With HSE06 with spin-orbit coupling, we obtain for ZrPtSn (F-43m) an E_inv (HSE06, negative for inverted bands) of 2.29 eV and a SOC-included electronic gap at the HSE06 level of 1.18 eV. With HSE06 with spin-orbit coupling, we obtain for Ge2Se (Cmcm) an E_inv (HSE06, negative for inverted bands) of -0.35 eV, a SOC-included electronic gap at the HSE06 level of 0.00 eV and a topological bandgap Eg,topo (HSE06) of 0.00 eV. Calculations on Ge3Te4 (R-3m, No. 166) with HSE06 with spin-orbit coupling yield an E_inv (HSE06, negative for inverted bands) of -0.34 eV, a SOC-included electronic gap at the HSE06 level of 0.00 eV and a topological bandgap Eg,topo (HSE06) of 0.00 eV. With HSE06 with spin-orbit coupling, we obtain for Bi2As2S3 (R-3m, No. 166) an E_inv (HSE06, negative for inverted bands) of -1.23 eV, a SOC-included electronic gap at the HSE06 level of 0.19 eV and a topological bandgap Eg,topo (HSE06) of 0.00 eV. With HSE06 with spin-orbit coupling, we obtain for ZnBeO2 (I-42d, No. 122) an E_inv (HSE06, negative for inverted bands) of 4.55 eV, a SOC-included electronic gap at the HSE06 level of 4.55 eV and a topological bandgap Eg,topo (HSE06) of 0.00 eV. With HSE06 with spin-orbit coupling, we obtain for Sn2S (Cmcm) an E_inv (HSE06, negative for inverted bands) of 0.12 eV, a SOC-included electronic gap at the HSE06 level of 0.00 eV and a topological bandgap Eg,topo (HSE06) of 0.00 eV. Calculations on bismuth sesquioxide (P-421c, No. 114) with HSE06 with spin-orbit coupling yield an E_inv (HSE06, negative for inverted bands) of 2.39 eV, a SOC-included electronic gap at the HSE06 level of 2.39 eV and a topological bandgap Eg,topo (HSE06) of 0.00 eV.